Simulation summary

With r²SCAN, we obtain for the (001) face of AgCaI3 (C2/m) a surface energy of 0.03 J/m².

With r2SCAN+rVV10, we obtain for the (110) face of WOF4 (tungsten oxide tetrafluoride) (I4) a surface energy of 0.14 J/m².

Calculations on the (210) face of Ti2BiAgO6 (Pmc21) with r2SCAN+rVV10 yield a surface energy of 1.12 J/m².

With GGA-PBEsol, we obtain for the (010) face of RuZrY (Pnma) a surface energy of 1.60 J/m².

Calculations on the (0001) surface of YBe3O3F3 (R3) with r²SCAN yield a surface energy of 0.66 J/m².

Calculations on the (001) face of L-antimony(III) oxyfluoride with r²SCAN yield a surface energy of 0.17 J/m².

With r²SCAN, we obtain for the (001) face of Ga5PtCo4 (P4/mmm) a surface energy of 1.40 J/m².

With r²SCAN, we obtain for the (100) face of AlLiSiTe4 (I-4) a surface energy of 0.44 J/m².

Calculations on the (0001) face of Bi8PbSb4As3 (R3m) with r2SCAN+rVV10 yield a surface energy of 0.35 J/m².

Calculations on the (111) surface of NaZn9Ga2 (I41/amd) with r²SCAN yield a surface energy of 0.83 J/m².

With r2SCAN+rVV10, we obtain for the (011) face of GaAu (Pnma) a surface energy of 1.03 J/m².

With r²SCAN, we obtain for the (11-22) face of AlBO3 (aluminum orthoborate) (P6322) (remark: perhaps lowered by a distortion) a surface energy of 1.02 J/m².

Calculations on the (0001) face of Be2N3H3B2F4 (R3) with r2SCAN+rVV10 (remark: may be polar) yield a surface energy of 0.19 J/m².

Calculations on the (01-12) surface of Cr3Tc2C4 (R3m) (no spin) with r²SCAN yield a surface energy of 2.86 J/m².

With r²SCAN, we obtain for the (100) face of MgSiAs2 (magnesium silicon arsenide) (P41212) a surface energy of 0.50 J/m².

With r2SCAN+rVV10, we obtain for the (110) surface of Ge3SiS8 (P-4) a surface energy of 0.64 J/m².

Calculations on the (100) face of ordered Cd0.5Zn0.5I2 (I41cd) with r2SCAN+rVV10 yield a surface energy of 0.21 J/m².

With r²SCAN, we obtain for the (10-11) face of Zn3CuTa2 (P63/mmc) a surface energy of 2.19 J/m².

With r²SCAN, we obtain for the (111) surface of MnFeNi2B4 (Pmm2) a surface energy of 2.04 J/m².

In the lab, B2O3 (phase not stated) shows a mean surface energy of 0.096 J/m² (solid). Calculations on the (110) surface of β-B2O3 (Cmc21) with r²SCAN yield a surface energy of 0.63 J/m².

With r²SCAN, we obtain for the (110) surface of ScSi (I41/amd) a surface energy of 1.26 J/m².

Calculations on the (110) face of GaHg2Cl5 (P2/c) with r2SCAN+rVV10 yield a surface energy of 0.18 J/m².

Calculations on the (310) face of CrO3 (chromium(VI) oxide) (Pnma) (without spin polarization) with r2SCAN+rVV10 yield a surface energy of 0.38 J/m².

With r²SCAN, we obtain for the (21-30) face of ordered Ga0.75Al0.25N (P63mc) a surface energy of 2.06 J/m².

With r²SCAN, we obtain for the (010) face of V2BN (Cmcm) a surface energy of 1.52 J/m².

Calculations on the (001) face of Tm5S7 (C2/m) with r2SCAN+rVV10 yield a surface energy of 0.73 J/m².

With r²SCAN, we obtain for the (010) face of In3AgPd2Ti3Li2 (Imm2) a surface energy of 1.34 J/m².

With r²SCAN, we obtain for the (100) face of GaIn2LiF6 (Fm-3m) a surface energy of 0.25 J/m².

Calculations on the (11-2) surface of HgCd3Sb3As2P3 (P21) with r²SCAN (remark: may be polar) yield a surface energy of 0.49 J/m².

With r2SCAN+rVV10, we obtain for the (112) face of VTlCl6 (C2/c) a surface energy of 0.23 J/m².

With r²SCAN, we obtain for the (10-1) surface of Ca5P8 (C2/m) a surface energy of 0.66 J/m².

With r²SCAN, we obtain for the (100) surface of BaMg2Bi2 (Pnma) a surface energy of 0.54 J/m².